[LDA] CdZnS₂ (P3m1) (remark: doubtful: it includes the strain energy of another functional's geometry): total-energy difference E − E_R3m = 1.52 meV atom⁻¹
[r²SCAN] 2H-silicon carbide, initially wurtzite: total-energy difference E − E_R3m = 3.45 meV atom⁻¹